DFT results

Compound, Case, Theory, Remark, Result
Σ77 (645)[11-2] symmetric tilt grain boundary in diamond-cubic Si, -, PBEsol, not checked against measurements; may depend on the cell's size, W_sep 2.40 J m-2
amorphous InGaZnO4, "O atom (bonded to 1 In, 1 Ga and 1 Zn; 2.38 Å from the defect) at an O vacancy (charge +2; the missing O was bonded to 1 In and 2 Zn; nearest metals In at 2.2 Å, Zn at 2.4 Å, Zn at 2.5 Å, Ga at 2.7 Å and Ga at 2.8 Å)", r2SCAN, such values missed their lab check; a learned potential made the glass, nuclear quadrupole coupling constant C_Q of ¹⁷O 5.75 MHz; electric field gradient asymmetry parameter 0.39
HfO2 with the monoclinic P21/c structure and dual cation substitution by Y (9.38%) and P (9.38%), "stress-free, one quasi-random Hf26Y3P3O64 cell", r2SCAN+rVV10, -, "mean strain-clamped static permittivity, electronic plus ionic 17.4; minimum principal static dielectric constant (clamped, constant strain) 15.0; intermediate principal static dielectric constant (strain-clamped) 15.8; largest principal static relative permittivity ε^S 21.3"
"6-atom Cu cluster on hydroxylated monoclinic HfO2(-111), with 2.3 terminal OH and 2.3 bridging OH per nm²", lowest heaped or upright form, r2SCAN+rVV10, -, shortest Cu-Cu distance in the cluster 2.27 Å; minimum distance to surface O atoms 1.95 Å; cluster net charge from Bader analysis 0.26 e; Hirshfeld net spin population N↑ − N↓ of the cluster 0.0 μ_B; adhesion energy from a single-point free-cluster reference at the supported geometry (positive if bound) 4.83 eV
the reaction CHCHCCHC* → CCHCCHC* + H* on Ni(111), -, harmonic transition-state theory on optB88-vdW//rev-vdW-DF2, the same calculation in rev-vdW-DF2 missed its lab check on barriers, "log10 of the rate constant of the forward reaction in s⁻¹ at 200 °C 5.8; log10 of the rate constant of the forward reaction in s⁻¹ at 300 °C 7.1; log10 of the rate constant of the forward reaction in s⁻¹ at 400 °C 8.0; common logarithm of the rate constant of the back reaction in s⁻¹ per site, at 300 °C and unit coverages 7.9"
amorphous SiO2 with 4.1 OH per nm², "isopropoxodimethylaluminium adsorbed on a full inhibitor layer of bis(dimethylamino)dimethylsilane (bound by SiMe2(NMe2)2 + H* → SiC4H12N* + C2H7N; 2.1 per nm²), 1.45 nm² cell, gas at 10 Pa", transition-state theory on optB88-vdW//r2SCAN+rVV10, not checked against measurements; one patch of a glass that a learned potential made; the slab has a lower form; with estimated vibrations, "log10 θ_mol,eq (fractional, non-reactive) at 250 °C -3.1"
"V_O near the a-SiO2/a-InGaZnO4 interface, model 2", "6.6 Å into the amorphous InGaZnO4 from interface 1, at a site bonded to 3 Ga + 1 In", HISS, one site in one model; a metastable level in HSE06; the same calculation in HSE06 missed its lab check, "trap energy ET − EV for the +1/0 transition, with respect to the a-InGaZnO4 valence band 2.46 eV"
monoclinic gallium sesquioxide, "Li-F pair (Li_{Ga}–F_{O}), in its lowest form at each charge", HSE06, the supercell may bias an open shell's anisotropy; not checked against measurements, lowest principal value of the force dipole tensor at defect charge q = 0 (positive when it dilates the crystal) -0.5 eV; median of the three elastic dipole tensor eigenvalues for the defect with charge 0 (positive when the crystal tends to expand) 1.7 eV; largest eigenvalue of the defect force-dipole tensor at charge 0 (positive when the defect expands the lattice) 3.4 eV